Calculated properties

crystal, space group, case, functional, remark, result
BCaCu3, "P-6m2, hexagonal", -, MACE-MPA-0 (machine-learned potential), -, shear modulus (VRH average) 31.82 GPa; E_Hill 83.09 GPa; elastic stiffness c11 134.8 GPa; elastic stiffness c12 49.13 GPa; elastic stiffness c13 51.03 GPa; elastic stiffness c33 84.34 GPa
Ba2GeI6, "R-3m, rhombohedral", -, rVV10, -, lowest ω_opt(Γ) (< 0 if imaginary) -47.34 1/cm
AlCdGaSe3Te, "P1, triclinic", -, PET-OMat-S (machine-learned potential), -, E_form -0.6 eV atom⁻¹
Cs2AuCuSe2, C2/m, -, SevenNet-0 (machine-learned potential), -, bulk modulus B 13 GPa
AlAsSiSe, P3m1, +2% uniaxial strain along [11-20], HSE06+D3, -, unit cell dimension a 3.712 angstrom; length of lattice vector c 8.115 angstrom; ρ_calc 3.542 g/cm3; mean nearest-neighbour distance 2.404 angstrom; shortest bond length from Al to its first coordination sphere 2.419 angstrom; maximum distance from Al to its first-shell neighbors 2.432 angstrom
elemental selenium, "P42/mnm, tetragonal", -, r2SCAN+D3(BJ), -, lowest ω_opt(Γ) (< 0 if imaginary) -43.06 1/cm
BGa4P4Sb, "R3m, rhombohedral", -, r2SCAN meta-GGA, -, mean density of states in a window of roughly ±0.2 eV centred on E_F 0.083 states/eV per atom
AgO2Sc, "P63/mmc, hexagonal", "+1% biaxial strain parallel to (0001), zero out-of-plane strain", vdW-DF-cx, -, effective mass of electrons 0.57 m_e
Mo5W, "Cmmm, orthorhombic", -, r2SCAN meta-GGA, -, mean density of states in a window of roughly ±0.2 eV centred on E_F 0.548 states/eV per atom; intraband plasma frequency ω_p (isotropic average) 8.159 eV; (ρλ)_avg over directions 6.815 10⁻¹⁶ Ω m²
AlBaGa2Zn, "I-4m2, tetragonal", -, DFT (PBEsol), -, (ρλ)_ab 16.32 10⁻¹⁶ Ω m²; c-axis resistivity–mean free path product 19.37 10⁻¹⁶ Ω m²; ν (Hill average) 0.211; polycrystalline longitudinal sound velocity 4.435 km s⁻¹; transverse acoustic velocity v_T in polycrystalline form 2.684 km s⁻¹; elastic Debye temperature θ_D 318.0 K
CrF6Y, "R-3, rhombohedral", -, r2SCAN meta-GGA, -, calculated energy band gap 3.5 eV
AlAs4Ga5N2, "P3m1, trigonal", -, PET-OMat-S (machine-learned potential), -, average volume per atom 20 Å3/atom
AsCa2Rh3, "R-3m, rhombohedral", +1% biaxial strain parallel to (0001), PET-OMAD-S (machine-learned potential), -, average volume per atom 17 Å3/atom
As2LaNiPd, "I-4m2, tetragonal", +1.5% biaxial strain parallel to (110), r2SCAN meta-GGA, without LO-TO splitting, maximum zone-center phonon frequency (no LO-TO splitting) 219 1/cm
Ag2GaAlO4, P-6m2, -, TASK, doubtful, directionally averaged hole effective mass (harmonic mean) 1.304 m_e
RhSnTi, "P63/mmc, hexagonal", at the lattice parameters of TiRhGe, r2SCAN meta-GGA, -, room-temperature resistivity 18 micro-ohm cm
HfZr3O8, P2/m, -, PET-OMat-S (machine-learned potential), -, "lowest ω_opt(Γ) (< 0 if imaginary) 79.92 1/cm; average κ_L at 300 K 9.904 W/(m·K); κ_l,avg (300 K, no isotope scattering) 9.984 W/(m·K)"
O2SSeSnSr2, "Cm, monoclinic", -, DFT (PBEsol), -, polycrystalline longitudinal sound velocity 4.370 km s⁻¹; transverse acoustic velocity v_T in polycrystalline form 2.369 km s⁻¹; elastic Debye temperature θ_D 288.4 K
Cu6S3Se, "R3, rhombohedral", -, r2SCAN meta-GGA, -, average volume per atom 16 Å3/atom
Ga4MnRe3Si4, "I4mm, tetragonal", -, HISS, -, excess enthalpy over a mechanical mixture of P4/nmm ReGaSi and P4/nmm MnGaSi 3.545 meV per atom
Sr4SeS2Te, Pmmm, -, DFT (PBEsol), -, static dielectric constant ε_0 14
LiBa2RuO6, Fm-3m, -, HSE06 hybrid DFT, -, mean density of states in a window of roughly ±0.2 eV centred on E_F 0.485 states/eV per atom
PbSiSn2, "C2, monoclinic", -, HSE06 hybrid DFT, without LO-TO splitting, maximum zone-center phonon frequency (no LO-TO splitting) 408 1/cm
anti-CdI2-type dititanium monoxide, "P-3m1, trigonal", -, r2SCAN meta-GGA, without LO-TO splitting, maximum zone-center phonon frequency (no LO-TO splitting) 498 1/cm